formula	space group	case	method	CBM effective mass [m_0]
GdOH	R-3m	+3% biaxial strain in the (0001) plane	r2SCAN meta-GGA	0.74